{"compound": "CaAu2Si2", "space_group": "No. 139", "method": "r2SCAN", "r2SCAN electron-phonon resistivity at 300 K in the lowest-resistivity direction [μΩ·cm]": 10.26, "resistivity ratio of the least conductive to the most conductive direction at the r2SCAN level": 1.55, "ρph(77 K) from Ziman's formula with r2SCAN [μΩ·cm]": 2.41, "temperature coefficient of resistivity (TCR) due to electron-phonon scattering at 300 K, calculated with r2SCAN [% per K]": 0.363, "r2SCAN Drude scattering time τ at 300 K [fs]": 11.2, "ħω_p (r²SCAN) [eV]": 5.70}
{"compound": "LiAg4", "space_group": "No. 139", "method": "r2SCAN", "r2SCAN electron-phonon resistivity at 300 K in the lowest-resistivity direction [μΩ·cm]": 3.15, "resistivity ratio of the least conductive to the most conductive direction at the r2SCAN level": 1.47, "ρph(77 K) from Ziman's formula with r2SCAN [μΩ·cm]": 0.63, "temperature coefficient of resistivity (TCR) due to electron-phonon scattering at 300 K, calculated with r2SCAN [% per K]": 0.363, "r2SCAN Drude scattering time τ at 300 K [fs]": 20.9, "ħω_p (r²SCAN) [eV]": 8.16}
{"compound": "ScTiNbB6", "space_group": "No. 187", "method": "r2SCAN", "r2SCAN electron-phonon resistivity at 300 K in the lowest-resistivity direction [μΩ·cm]": 7.25, "resistivity ratio of the least conductive to the most conductive direction at the r2SCAN level": 1.39, "phonon-limited electrical resistivity at 77 K from the Ziman formula [μΩ·cm]": 0.36, "temperature coefficient of resistivity (TCR) due to electron-phonon scattering at 300 K, calculated with r2SCAN [% per K]": 0.514, "r2SCAN Drude scattering time τ at 300 K [fs]": 43.0, "ħω_p (r²SCAN) [eV]": 3.77}
{"compound": "Dy3NiAl3Ge2", "space_group": "No. 189", "method": "r2SCAN", "r2SCAN electron-phonon resistivity at 300 K in the lowest-resistivity direction [μΩ·cm]": 39.68, "resistivity ratio of the least conductive to the most conductive direction at the r2SCAN level": 1.42, "ρph(77 K) from Ziman's formula with r2SCAN [μΩ·cm]": 6.24, "temperature coefficient of resistivity (TCR) due to electron-phonon scattering at 300 K, calculated with r2SCAN [% per K]": 0.370, "r2SCAN Drude scattering time τ at 300 K [fs]": 10.9, "ħω_p (r²SCAN) [eV]": 3.20}
{"compound": "Sn4Sb3", "space_group": "No. 166", "method": "r2SCAN", "r2SCAN electron-phonon resistivity at 300 K in the lowest-resistivity direction [μΩ·cm]": 14.28, "resistivity ratio of the least conductive to the most conductive direction at the r2SCAN level": 2.32, "ρph(77 K) from Ziman's formula with r2SCAN [μΩ·cm]": 3.70, "temperature coefficient of resistivity (TCR) due to electron-phonon scattering at 300 K, calculated with r2SCAN [% per K]": 0.344, "r2SCAN Drude scattering time τ at 300 K [fs]": 8.7, "ħω_p (r²SCAN) [eV]": 5.64}
{"compound": "Lu3PtAu2Sn3", "space_group": "No. 44", "method": "r2SCAN", "r2SCAN electron-phonon resistivity at 300 K in the lowest-resistivity direction [μΩ·cm]": 21.61, "resistivity ratio of the least conductive to the most conductive direction at the r2SCAN level": 1.05, "ρph(77 K) from Ziman's formula with r2SCAN [μΩ·cm]": 4.06, "temperature coefficient of resistivity (TCR) due to electron-phonon scattering at 300 K, calculated with r2SCAN [% per K]": 0.351, "r2SCAN Drude scattering time τ at 300 K [fs]": 20.3, "ħω_p (r²SCAN) [eV]": 3.31}
{"compound": "SmNiB3C", "space_group": "No. 121", "method": "r2SCAN", "r2SCAN electron-phonon resistivity at 300 K in the lowest-resistivity direction [μΩ·cm]": 36.52, "resistivity ratio of the least conductive to the most conductive direction at the r2SCAN level": 2.35, "ρph(77 K) from Ziman's formula with r2SCAN [μΩ·cm]": 5.20, "phonon-limited TCR at 300 K [% per K]": 0.466, "r2SCAN Drude scattering time τ at 300 K [fs]": 13.5, "ħω_p (r²SCAN) [eV]": 2.48}
{"compound": "Ti6AlC4", "space_group": "Cmcm", "method": "r2SCAN", "r2SCAN electron-phonon resistivity at 300 K in the lowest-resistivity direction [μΩ·cm]": 20.37}
{"compound": "Ru3OsSi4", "space_group": "Im-3m", "method": "r2SCAN", "r2SCAN electron-phonon resistivity at 300 K in the lowest-resistivity direction [μΩ·cm]": 4.27, "resistivity ratio of the least conductive to the most conductive direction at the r2SCAN level": 1.00, "ρph(77 K) from Ziman's formula with r2SCAN [μΩ·cm]": 0.61, "temperature coefficient of resistivity (TCR) due to electron-phonon scattering at 300 K, calculated with r2SCAN [% per K]": 0.380, "r2SCAN Drude scattering time τ at 300 K [fs]": 29.4, "ħω_p (r²SCAN) [eV]": 6.25}
{"compound": "SrNiGa6", "space_group": "No. 123", "method": "r2SCAN", "r2SCAN electron-phonon resistivity at 300 K in the lowest-resistivity direction [μΩ·cm]": 11.56, "resistivity ratio of the least conductive to the most conductive direction at the r2SCAN level": 2.61, "ρph(77 K) from Ziman's formula with r2SCAN [μΩ·cm]": 2.56, "temperature coefficient of resistivity (TCR) due to electron-phonon scattering at 300 K, calculated with r2SCAN [% per K]": 0.355, "r2SCAN Drude scattering time τ at 300 K [fs]": 11.0, "ħω_p (r²SCAN) [eV]": 5.53}
{"compound": "HfNb5Mo6", "space_group": "No. 123", "method": "r2SCAN", "r2SCAN electron-phonon resistivity at 300 K in the lowest-resistivity direction [μΩ·cm]": 15.22, "resistivity ratio of the least conductive to the most conductive direction at the r2SCAN level": 2.52, "ρph(77 K) from Ziman's formula with r2SCAN [μΩ·cm]": 2.94, "temperature coefficient of resistivity (TCR) due to electron-phonon scattering at 300 K, calculated with r2SCAN [% per K]": 0.362, "r2SCAN Drude scattering time τ at 300 K [fs]": 8.1, "ħω_p (r²SCAN) [eV]": 5.63}
{"compound": "Mg6SnO3", "space_group": "No. 164", "method": "r2SCAN", "r2SCAN electron-phonon resistivity at 300 K in the lowest-resistivity direction [μΩ·cm]": 10.12, "resistivity ratio of the least conductive to the most conductive direction at the r2SCAN level": 2103.4, "ρph(77 K) from Ziman's formula with r2SCAN [μΩ·cm]": 2.62, "temperature coefficient of resistivity (TCR) due to electron-phonon scattering at 300 K, calculated with r2SCAN [% per K]": 0.364, "r2SCAN Drude scattering time τ at 300 K [fs]": 11.3, "ħω_p (r²SCAN) [eV]": 5.35}
{"compound": "Nb2RuB2", "space_group": "No. 128", "method": "r2SCAN", "r2SCAN electron-phonon resistivity at 300 K in the lowest-resistivity direction [μΩ·cm]": 65.80}
{"compound": "Li2Rh3As", "space_group": "No. 164", "method": "r2SCAN", "r2SCAN electron-phonon resistivity at 300 K in the lowest-resistivity direction [μΩ·cm]": 7.67, "resistivity ratio of the least conductive to the most conductive direction at the r2SCAN level": 1.18, "ρph(77 K) from Ziman's formula with r2SCAN [μΩ·cm]": 1.24, "temperature coefficient of resistivity (TCR) due to electron-phonon scattering at 300 K, calculated with r2SCAN [% per K]": 0.368, "r2SCAN Drude scattering time τ at 300 K [fs]": 18.6, "ħω_p (r²SCAN) [eV]": 5.71}
{"compound": "MAX-phase Zr2InN", "method": "r2SCAN", "r2SCAN electron-phonon resistivity at 300 K in the lowest-resistivity direction [μΩ·cm]": 30.50, "resistivity ratio of the least conductive to the most conductive direction at the r2SCAN level": 1.10, "ρph(77 K) from Ziman's formula with r2SCAN [μΩ·cm]": 4.01, "temperature coefficient of resistivity (TCR) due to electron-phonon scattering at 300 K, calculated with r2SCAN [% per K]": 0.395, "r2SCAN Drude scattering time τ at 300 K [fs]": 11.1, "ħω_p (r²SCAN) [eV]": 3.74}
{"compound": "ScNb2B6", "space_group": "No. 191", "method": "r2SCAN", "r2SCAN electron-phonon resistivity at 300 K in the lowest-resistivity direction [μΩ·cm]": 7.51, "resistivity ratio of the least conductive to the most conductive direction at the r2SCAN level": 1.18, "ρph(77 K) from Ziman's formula with r2SCAN [μΩ·cm]": 0.51, "temperature coefficient of resistivity (TCR) due to electron-phonon scattering at 300 K, calculated with r2SCAN [% per K]": 0.487, "r2SCAN Drude scattering time τ at 300 K [fs]": 16.9, "ħω_p (r²SCAN) [eV]": 6.04}